Computed values

TiNb5Mo6 (Immm), neutral Mo vacancy (next to 7 Nb and 1 Ti), 24-atom cell, from the pure elements | r2SCAN+rVV10 | formation energy 3.1 eV
Ti3Fe8Pt (P3m1, No. 156), neutral missing Ti atom (next to 12 Fe, 3 Pt and 1 Ti), 36-atom cell, from the pure elements | DFT-PBEsol (remark: doubtful) | formation energy 4.4 eV
Cs2SrMgBi2 (P-4m2, No. 115), neutral missing Cs atom, 24-atom cell, from the pure elements | DFT-HSE06 (remark: doubtful: it includes the strain energy of another functional's geometry) | formation energy 2.2 eV
Y2Cu2P3 (P-1, No. 2), neutral missing P atom (4-fold site), 28-atom cell, from the pure elements | PET-OMat-S (machine-learned potential) | formation energy 2.7 eV
MgCd2Zn3S6 (P3m1, No. 156), neutral Mg on the Zn site (site 2 of 3), 48-atom cell, from the pure elements | DFT-PBEsol | formation energy -1.2 eV
PbAl2ZrO6 (R3, No. 146), neutral Zr on the Pb site, 70-atom cell, from the pure elements | MACE-MPA-0 (machine-learned potential) | formation energy -3.3 eV
TaSiTe (P4/nmm, No. 129), neutral Si on the Ta site, 24-atom cell, from the pure elements | DFT (LDA) (remark: doubtful: it includes the strain energy of another functional's geometry) | formation energy 2.7 eV
In5GaP2Sb4 (Pmm2), neutral Ga-on-P antisite (next to 2 Ga and 2 In), 24-atom cell, from the pure elements | DFT-PBEsol | formation energy 1.0 eV
CaAg5 (F-43m, No. 216), neutral missing Ca atom, 24-atom cell, Ca-rich | MACE-MPA-0 (machine-learned potential) | formation energy 2.6 eV
SrAg2SnS3Se (P1, No. 1), neutral S self-interstitial, 32-atom cell, from the pure elements | SevenNet-l3i5 (machine-learned potential) | formation energy 0.9 eV
Hf4GaAsN2 (P-6m2, No. 187), neutral Ga on the Hf site (site 1 of 2), 32-atom cell, from the pure elements | DFT-r2SCAN | formation energy 4.1 eV
Pb6CdSnS8 (P2/m), neutral Sn-on-S antisite (next to 1 Cd and 5 Pb), 32-atom cell, from the pure elements | MACE-MPA-0 (machine-learned potential) | formation energy 2.3 eV
ordered NiSe0.5S1.5, neutral missing S atom in a sheet, 36-atom cell, from the pure elements | DFT-r2SCAN | formation energy 0.9 eV
PtSSe (P3m1, No. 156), neutral S on the Se site (site 2 of 4), 36-atom cell, from the pure elements | DFT (LDA) (remark: doubtful: it includes the strain energy of another functional's geometry) | formation energy -0.4 eV
YFe4Ni8 (C2/m, No. 12), neutral O at an interstitial site, 26-atom cell, from the pure elements | r2SCAN+rVV10 (remark: doubtful: it includes the strain energy of another functional's geometry) | formation energy -1.9 eV
Ti2NbAl3 (Cmmm, No. 65), neutral Al on the Nb site, 36-atom cell, from the pure elements | DFT-HSE06 (remark: doubtful: it includes the strain energy of another functional's geometry) | formation energy 0.2 eV